Simulation summary

| Formula | Symmetry | Theory | Result |
|---|---|---|---|
| PbSiC2 | P3m1 | GW (G₀W₀@PBE) | theoretical band gap 0.7 eV |
| MgHg5O6 | Cm, monoclinic | DFT (PBE) | average volume per atom 17 Å^3/atom |